DFT results

* freestanding anatase (I41/amd) TiO2 (001) slab with 6 cation layers, at +2% biaxial strain, bare: HSE06 on r2SCAN+rVV10 geometries (remark: not checked against measurements; the k-mesh can miss a band edge) electron affinity (from the bulk band edge, mean of both faces) 4.29 eV
* slab model of the tetragonal ZrO2 (110) surface (P42/nmc, free-standing, 6 cation layers), indexed on a 3.6 × 3.6 × 5.2 Å cell, with 1 NH3 taken up on each face per 26 Å² cell: HSE06 on r2SCAN+rVV10 geometries (remark: not checked against measurements; it may have no barrier to the lower form; sensitive to the arrangement of H; only metastable; the k-mesh can miss a band edge) electron affinity (from the bulk band edge, face with the higher vacuum level) 1.74 eV, electron affinity (from the bulk band edge, face with the lower vacuum level) 1.68 eV
* unsupported (100) nanosheet comprising 6 cationic layers of orthorhombic Pca21-Hf0.5Zr0.5O2, polar axis c, Hf and Zr in alternate planes, with 2 × (O added as a peroxide) on each face per 26 Å² cell: one-shot HSE06 on r2SCAN+rVV10 orbitals and geometries (remark: not checked against measurements; the k-mesh can miss a band edge) electron affinity (from the bulk band edge, polarization's positive face) 4.02 eV, electron affinity (from the bulk band edge, polarization's negative face) 4.17 eV
* isolated slab with 2 metal-atom layers built from bulk non-polar Pbcn HfO2 in the (111) orientation, indexed on a 4.9 × 5.7 × 5.2 Å cell, bare: one-shot HSE06 on r2SCAN+rVV10 orbitals and geometries (remark: not checked against measurements; the k-mesh can miss a band edge) electron affinity (from the bulk band edge, mean of both faces) 1.61 eV